| Crystal | Symmetry | Method | Result |
|---|---|---|---|
| K2Mg5Pb3 | I4/mmm | r²SCAN | volume 29.8 Å³ per atom |
| Cs2Ce2Se3S | P3m1 | r2SCAN+rVV10 | volume 34.0 Å³ per atom |
| Li2MnOF3 | P41 | r2SCAN+U | mean spins with what they induce (Mn) 4 μB |
| ZrF4·3H2O | P-1 | r2SCAN+rVV10 shifted to the HSE06 gap | refractive index at 589 nm (at 54° from c) 1.49; refractive index at 589 nm (at 15° from a) 1.51; refractive index at 589 nm (at 36° from c) 1.58 |
| Na2Nb3F9 | C2/m | r²SCAN | mean Bader basin volume (Na) 9.7 Å³; mean Bader basin volume (Nb) 12.3 Å³; mean Bader basin volume (F) 16.3 Å³ |
| La2Pt2Au | P4/mbm | r²SCAN | reflectance (450 nm) 46 %; reflectance (550 nm) 42 %; reflectance (633 nm) 50 %; reflectance (650 nm) 50 % |
| VCoRuSi | F-43m | HSE | electron density of states mass 0.66 m_e; effective density of conduction states at 300 K 1.4e+19 per cm³; hole mass 1.5 m_e; hole density of states mass 4.3 m_e; effective density of valence states at 300 K 2.2e+20 per cm³ |
| YSnBi | Cmcm | r2SCAN+rVV10 | colour CIELAB (L*) 78; colour CIELAB (a*) 2; colour CIELAB (b*) 1; colour CIELAB (C*) 2 |